[DFT-r2SCAN] P at the Σ9 (111)/(1̄1̄5)[11̄0] ATGB of fcc Cu, solute on the Cu site 2.2 Å away from the interface plane, boundary area of 1.00 nm² per solute atom (remark: this method missed its lab check): energy of the segregated solute minus that of the solute on a substitutional site in bulk Cu = -0.34 eV